Q: What does PET-MAD-S 1.6+D3(BJ) (machine-learned potential) give for Zn₄S₂SeTe (P3m1) (P3m1 ordered phase, 10% dissimilar pairs)?
A: The volume per atom is 22.1 Å³/atom.